Calculated properties

copper trifluoride in #12, under biaxial strain of -2.4% in the (001) plane, other dimensions fixed
functional: PBEsol+DMFT
maximum long-time d-shell magnetic moment in the paramagnetic phase: 1.789 μ_B
largest instantaneous d-shell moment m_inst: 1.838 μ_B

Li3NbS3Te in #160, +1% (0001) biaxial strain
functional: PBEsol+DMFT
maximum long-time d-shell magnetic moment in the paramagnetic phase: 0.061 μ_B
largest instantaneous d-shell moment m_inst: 1.668 μ_B

TaRuAs in #216
functional: PBEsol+DMFT
maximum long-time d-shell magnetic moment in the paramagnetic phase: 0.000 μ_B
largest instantaneous d-shell moment m_inst: 1.451 μ_B

Rh3Si2 in #12
functional: PBEsol+DMFT
maximum long-time d-shell magnetic moment in the paramagnetic phase: 0.022 μ_B
largest instantaneous d-shell moment m_inst: 1.168 μ_B
quasi-particle mass in units of the bare band mass: 1.079

moly disilicide in #180, lattice fixed to that of CrSi2
functional: PBEsol+DMFT
maximum long-time d-shell magnetic moment in the paramagnetic phase: 0.000 μ_B
largest instantaneous d-shell moment m_inst: 1.636 μ_B

ScTiZn4Al2 in P4/mmm
functional: PBEsol+DMFT
maximum long-time d-shell magnetic moment in the paramagnetic phase: 0.546 μ_B
largest instantaneous d-shell moment m_inst: 1.803 μ_B
quasi-particle mass in units of the bare band mass: 1.266

ZrTi2CuGa2 in I4/mmm
functional: PBEsol+DMFT
maximum long-time d-shell magnetic moment in the paramagnetic phase: 0.289 μ_B
largest instantaneous d-shell moment m_inst: 1.669 μ_B
quasi-particle mass in units of the bare band mass: 1.191

TaRuO4 in #65
functional: PBEsol+DMFT
maximum long-time d-shell magnetic moment in the paramagnetic phase: 0.877 μ_B
largest instantaneous d-shell moment m_inst: 1.377 μ_B

ZnNiP in I4/mmm
functional: PBEsol+DMFT
maximum long-time d-shell magnetic moment in the paramagnetic phase: 0.039 μ_B
largest instantaneous d-shell moment m_inst: 0.950 μ_B
quasi-particle mass in units of the bare band mass: 1.134

AgNi2AlO4 in I-42m, -1.2% biaxial strain in the (110) plane
functional: PBEsol+DMFT
maximum long-time d-shell magnetic moment in the paramagnetic phase: 1.907 μ_B
largest instantaneous d-shell moment m_inst: 1.936 μ_B

Pd2InHf in #65
functional: PBEsol+DMFT
maximum long-time d-shell magnetic moment in the paramagnetic phase: 0.026 μ_B
largest instantaneous d-shell moment m_inst: 0.776 μ_B
quasi-particle mass in units of the bare band mass: 1.012

RuPb2 in #140
functional: PBEsol+DMFT
maximum long-time d-shell magnetic moment in the paramagnetic phase: 0.210 μ_B
largest instantaneous d-shell moment m_inst: 1.502 μ_B
quasi-particle mass in units of the bare band mass: 1.222

L12 TiIr3
functional: PBEsol+DMFT
maximum long-time d-shell magnetic moment in the paramagnetic phase: 0.068 μ_B
largest instantaneous d-shell moment m_inst: 1.564 μ_B
quasi-particle mass in units of the bare band mass: 1.015

Ti4IrZn3 in #123, lattice fixed to that of Sc4IrZn3
functional: PBEsol+DMFT
maximum long-time d-shell magnetic moment in the paramagnetic phase: 0.314 μ_B
largest instantaneous d-shell moment m_inst: 1.736 μ_B
quasi-particle mass in units of the bare band mass: 1.312

L12 Ni3In
functional: PBEsol+DMFT
maximum long-time d-shell magnetic moment in the paramagnetic phase: 0.199 μ_B
largest instantaneous d-shell moment m_inst: 1.000 μ_B
quasi-particle mass in units of the bare band mass: 1.908

MnCuF6 in #148, lattice fixed to that of MnAgF6
functional: PBEsol+DMFT
maximum long-time d-shell magnetic moment in the paramagnetic phase: 2.971 μ_B
largest instantaneous d-shell moment m_inst: 3.106 μ_B

rocksalt titanium(IV) carbide, under uniaxial strain of -1% in the [111] direction
functional: PBEsol+DMFT
maximum long-time d-shell magnetic moment in the paramagnetic phase: 0.049 μ_B
largest instantaneous d-shell moment m_inst: 1.485 μ_B
quasi-particle mass in units of the bare band mass: 1.035

VReAs in #129
functional: PBEsol+DMFT
maximum long-time d-shell magnetic moment in the paramagnetic phase: 0.124 μ_B
largest instantaneous d-shell moment m_inst: 1.792 μ_B
quasi-particle mass in units of the bare band mass: 1.087

Cu4S3O in #121, at 7.5 GPa
functional: PBEsol+DMFT
maximum long-time d-shell magnetic moment in the paramagnetic phase: 0.027 μ_B
largest instantaneous d-shell moment m_inst: 0.540 μ_B
quasi-particle mass in units of the bare band mass: 1.035

Rb3RhH6 in #225
functional: PBEsol+DMFT
maximum long-time d-shell magnetic moment in the paramagnetic phase: 0.000 μ_B
largest instantaneous d-shell moment m_inst: 1.055 μ_B

AlB2-type MnB2 in P6/mmm, +1.5% uniaxial strain along [1-100]
functional: PBEsol+DMFT
maximum long-time d-shell magnetic moment in the paramagnetic phase: 1.827 μ_B
largest instantaneous d-shell moment m_inst: 2.508 μ_B

Ba2NiGe in R3m, on the lattice of Ba2PdGe
functional: PBEsol+DMFT
maximum long-time d-shell magnetic moment in the paramagnetic phase: 0.114 μ_B
largest instantaneous d-shell moment m_inst: 0.937 μ_B
quasi-particle mass in units of the bare band mass: 1.175

Pd3In in #221, uniaxial [001] strain of +2%, laterally clamped
functional: PBEsol+DMFT
maximum long-time d-shell magnetic moment in the paramagnetic phase: 0.035 μ_B
largest instantaneous d-shell moment m_inst: 0.676 μ_B
quasi-particle mass in units of the bare band mass: 1.054

SrNbNO2 in #108, under uniaxial strain of -1% in the [110] direction
functional: PBEsol+DMFT
maximum long-time d-shell magnetic moment in the paramagnetic phase: 0.000 μ_B
largest instantaneous d-shell moment m_inst: 1.455 μ_B